{"formula": "ReF6/α-cristobalite SiO2(101), single-silanol density 4.9 nm⁻²", "case": "non-dissociative adsorption, θ = 0.61 nm⁻²", "xc": "RPBE-D3//r2SCAN+rVV10", "remark": "the same calculation in r2SCAN+rVV10 missed its lab check", "adsorption energy (negative if bound) [eV]": -0.27}
{"formula": "gaseous GaH3(NH3)", "case": "name: amminetrihydridogallium", "xc": "ωB97M-V//ωB97X-D3(BJ)", "change in the cation's energy on relaxing from the neutral's geometry (the cation is in loosely held pieces) [eV]": -1.56}
{"formula": "monoclinic indium gallium zinc oxide", "sg": "No. 10", "case": "lithium–silicon defect pair (Li_Zn–Si_Ga), Ga and Zn ordered in rows, charge +1, spin 1/2, about C1 symmetry, nucleus: O with 1 Ga at 1.92 Å, 1 Li at 2.02 Å and 1 Zn at 2.03 Å, with the most spin", "xc": "r2SCAN on HSE06 geometries", "remark": "in a test radical the isotropic part was over 25% off the all-electron value", "isotropic ¹⁷O hyperfine coupling a [MHz]": -95.5, "axial ¹⁷O hyperfine coupling b (A∥ = a + 2b) [MHz]": -114}
{"formula": "3C-SiC", "sg": "F-43m", "case": "Zr on C's site", "xc": "r2SCAN with HSE06 band edges", "remark": "less sure for a partly filled d or f shell; an unsure finite-size correction", "transition level above valence band (+3/+2) [eV]": 0.63, "transition level below conduction band (+3/+2) [eV]": 1.60}
{"formula": "anatase TiO2", "case": "(001) film at 0% biaxial strain, space group I41/amd", "xc": "r2SCAN+rVV10", "remark": "not checked against measurements", "share of O in the valence band edge": 0.97, "share of Ti in the conduction band edge": 0.98}
{"formula": "the aqueous half-reaction [Sb(OH)4(H2O)2]⁺ + 2 e⁻ ⇌ [Sb(OH)4]⁻ + 2 H2O", "xc": "LC-ωPBE-D3(BJ)/SMD//B3LYP-D4 with no outer waters and a literature proton hydration energy", "remark": "the same calculation in ωB97M-V/SMD missed its lab check; the method's mean absolute error on like measurements is 0.44 V", "standard reduction potential vs SHE [V]": 0.33}
{"formula": "WAl5", "sg": "P6322", "case": "(10-11) surface, outer planes as cut: Al/W/Al/W at depths of 0.0/0.3/0.6/0.9 Å", "xc": "r2SCAN+rVV10//rev-vdW-DF2", "remark": "not checked against measurements", "surface energy (at mid-range chemical potentials) [J/m²]": 2.84}
{"formula": "unpassivated Cu(111) surface", "case": "reaction HfCl4 → HfCl3* + Cl* (dissociative adsorption), 0.88 nm² supercell", "xc": "transition-state theory on r2SCAN+rVV10", "remark": "this method missed its lab check on barriers", "log10 of the rate constant of crossing the barrier in s⁻¹ (from the adsorbed state, 100 °C)": 11.2, "log10 of the rate constant of crossing the barrier in s⁻¹ (from the adsorbed state, 200 °C)": 11.6, "log10 of the rate constant of crossing the barrier in s⁻¹ (from the adsorbed state, 300 °C)": 11.8, "log10 of the rate constant of crossing the barrier in s⁻¹ (from the adsorbed state, 400 °C)": 12.0}
{"formula": "bare Si(100), with buckled dimers (p(2×2))", "case": "surface Si atom (bonded to 3 Si, and to Co of the adsorbate; 0.3 Å below the adsorbate-free surface's top heavy atom) beside intact adsorbed Co(CO)3(NO), coverage 0.85 per nm²", "xc": "PBEsol ΔSCF on r2SCAN+rVV10 geometries", "remark": "its lab check passed, but had no case like this", "core-level Si 2p3/2 binding energy (from the vacuum level of the adsorbate-free surface, calibrated to one measured line) [eV]": 104.20, "core-level Si 2p3/2 binding-energy shift (relative to the substrate's own line) [eV]": -0.14}
{"formula": "two-atom system of uncharged Mn and Os in free space", "case": "lowest electronic state found, unrestricted calculation", "xc": "scalar-relativistic r2SCAN", "net number of unpaired spins (0.3 Å apart)": 3, "net number of unpaired spins (0.35 Å apart)": 3, "net number of unpaired spins (0.4 Å apart)": 1, "net number of unpaired spins (0.45 Å apart)": 1, "net number of unpaired spins (0.5 Å apart)": 3, "net number of unpaired spins (0.6 Å apart)": 5}
{"formula": "SiCl3OC(CH3)(CHC(CH3)(O))(ads) → SiCl2OC(CH3)(CHC(CH3)(O))(ads) + Cl(ads) on NiSi2(111) (Si-terminated)", "xc": "harmonic transition-state theory on rev-vdW-DF2", "remark": "this method missed its lab check on barriers; a lower, chelated state may have been missed", "log10 of the forward rate constant in s⁻¹ (200 °C)": 3.1, "log10 of the forward rate constant in s⁻¹ (300 °C)": 4.8, "log10 of the forward rate constant in s⁻¹ (400 °C)": 5.9}
{"formula": "short-circuited TaC(111)/Hf0.5Zr0.5O2(001)/TaC(111) capacitor with a polar Pca2_1 film and C-terminated electrodes", "case": "8 cation planes thick, ordered alloy, rock-salt TaC strained to fit the film, single domain, polarization counted from cubic fluorite", "xc": "PBEsol with a finer k-mesh on r2SCAN+rVV10 geometries", "remark": "the same calculation in HSE06 missed its lab check; an electrode reconstructed; an interface reacted", "electron barrier (interface that the polarization points away from) [eV]": 1.91, "electron barrier (interface that the polarization points toward) [eV]": 2.10, "hole barrier (interface that the polarization points away from) [eV]": 2.18, "hole barrier (interface that the polarization points toward) [eV]": 2.00}
{"formula": "complex of hydrogen with silicon-site carbon close to where SiO2 meets (001)-oriented Si", "case": "located in Si, interface 1 at a distance of 3.8 Å", "xc": "TASK", "remark": "one site in one model; one charge is only metastable; the same calculation in HSE06 missed its lab check", "transition level above valence band of Si (+1/0) [eV]": -0.19}
{"formula": "glassy Zr2Al2O7", "case": "reaction Al-O + NH3 → Al-NH2 + H-O of one molecule with one Al-O bond, at one 1.78 Å bond picked as typical, with the attacked Al bonded to 5 O, and the leaving O to 2 Al and 1 Zr at angles of 95° and 136° to the bond, in the product", "xc": "r2SCAN+rVV10", "remark": "a learned potential made the glass; other bonds change too; the attacked bond doesn't fully break", "distance from the attacked Al to the leaving O [Å]": 1.80, "distance from the attacked Al to the molecule's N [Å]": 1.81, "distance from the molecule's N to the transferred H [Å]": 3.34, "distance from the leaving O to the transferred H [Å]": 1.04}
{"formula": "gaseous TeCl(SMe)⁻", "case": "doublet, anion of: chloro(methanethiolato)tellurium", "xc": "ωB97X-D3(BJ)", "Te-Cl distance [Å]": 2.726, "Te-S distance [Å]": 2.436, "Cl-Te-S angle [degrees]": 156}
{"formula": "unsupported 6-cation-layer (100) slab cleaved from ferroelectric o-HfO2 (Pca21)", "case": "polar axis along c, 1×2 supercell, clean surfaces, 2 La substituting for Hf in the second cation layer, 1 O vacancy, both per 51 Å² supercell", "xc": "one-shot HSE06 on r2SCAN+rVV10 orbitals and geometries", "remark": "the same calculation in r2SCAN+rVV10 missed its lab check; includes a move of the O vacancy to the surface; the doped film is only metastable with the dopants in the middle", "segregation energy from the film's middle (negative if favorable) [eV per La]": -0.403}